Computed values

Calculations on Pt(MeCp)Me3 adsorbed on amorphous InGaZnO4 with 6.9 OH per nm² (coverage 0.86 × 10¹⁴ cm⁻², molecular state) with HSE06-D3//r2SCAN+rVV10 (remark: not checked against measurements; one small patch, and a learned potential made the glass; the surface is metastable, as it has a lower form) yield an adsorption energy (negative if bound) of -1.06 eV.